Simulation summary

With r2SCAN+rVV10, we obtain for La-doped polar orthorhombic ZrO2 (Pca2₁) with La on 6.25% of cation sites and charge-compensating vacancies on 1.56% of O sites (clamped to the polar phase's (001) plane at -3% biaxial strain, in its own lowest orientation, one quasi-random Zr30La2O63 cell) an effective coordination number of La of 6.4, a mean bond length of La of 2.387 Å, an effective coordination number of Zr of 6.6, a mean bond length of Zr of 2.136 Å, an effective coordination number of O of 3.3 and a mean bond length of O of 2.139 Å.